First-principles data

RhAs4 (P21/c) by r2SCAN → resistivity–mean free path product along the worst axis 92.0 ×10⁻¹⁶ Ω m²
Pd4TaMg (C2/m) by r2SCAN → resistivity–mean free path product along the worst axis 19.2 ×10⁻¹⁶ Ω m²
VTiB4 (P6/mmm) by r2SCAN → resistivity–mean free path product along the worst axis 10.1 ×10⁻¹⁶ Ω m²
Zn2Pd2Ca3As4 (P-3m1) by r2SCAN → resistivity–mean free path product along the worst axis 515 ×10⁻¹⁶ Ω m²
Au3La2Ge (Pmm2) by r2SCAN → resistivity–mean free path product along the worst axis 37.1 ×10⁻¹⁶ Ω m²
TaVB2 (Amm2) by r2SCAN → resistivity–mean free path product along the worst axis 20.7 ×10⁻¹⁶ Ω m²
TlAu3Rb2 (Pmma) by r2SCAN → resistivity–mean free path product along the worst axis 136 ×10⁻¹⁶ Ω m²
CoMg2La (Cmcm) by r2SCAN → resistivity–mean free path product along the worst axis 51.6 ×10⁻¹⁶ Ω m²
Cu7PtPd4 (P-3m1) by r2SCAN → resistivity–mean free path product along the worst axis 17.5 ×10⁻¹⁶ Ω m²
Ni2CoMo (I-4m2) by r2SCAN → resistivity–mean free path product along the worst axis 19.7 ×10⁻¹⁶ Ω m²
TaCoSi (P21/m) by r2SCAN → resistivity–mean free path product along the worst axis 74.3 ×10⁻¹⁶ Ω m²
In3PtPd2Zr3 (P-62m) by r2SCAN → resistivity–mean free path product along the worst axis 419 ×10⁻¹⁶ Ω m²
Ga2FeLa (Cmcm) by r2SCAN → resistivity–mean free path product along the worst axis 104 ×10⁻¹⁶ Ω m²
Sc5Si2S2 (Cmce) by r2SCAN → resistivity–mean free path product along the worst axis 29.4 ×10⁻¹⁶ Ω m², charge-current spin polarization Pj 11 %
Zn6Nb2Ti (P6/mmm) by r2SCAN → resistivity–mean free path product along the worst axis 32.5 ×10⁻¹⁶ Ω m², charge-current spin polarization Pj -4 %
MnCo2NiTe6 (R3) by r2SCAN → resistivity–mean free path product along the worst axis 31.6 ×10⁻¹⁶ Ω m², charge-current spin polarization Pj 72 %
Pt3Au7 (C2/m) by r2SCAN → resistivity–mean free path product along the worst axis 13.5 ×10⁻¹⁶ Ω m²
Pd8Mn2Si (Immm) by r2SCAN → resistivity–mean free path product along the worst axis 30.9 ×10⁻¹⁶ Ω m²
Ag4PaF10 (I4/m) by r2SCAN → resistivity–mean free path product along the worst axis 115 ×10⁻¹⁶ Ω m², charge-current spin polarization Pj -100 %
Pd4SrAs3 (P4/mmm) by r2SCAN → resistivity–mean free path product along the worst axis 15.1 ×10⁻¹⁶ Ω m²
IrNi2Sr (R3m) by r2SCAN → resistivity–mean free path product along the worst axis 139 ×10⁻¹⁶ Ω m², charge-current spin polarization Pj 90 %
AgIrSr2N (P4/mmm) by r2SCAN → resistivity–mean free path product along the worst axis 29.2 ×10⁻¹⁶ Ω m²
MgMo4Rh5 (P4/mmm) by r2SCAN → resistivity–mean free path product along the worst axis 14.3 ×10⁻¹⁶ Ω m²
Al4PtRuY2 (Amm2) by r2SCAN → resistivity–mean free path product along the worst axis 23.2 ×10⁻¹⁶ Ω m²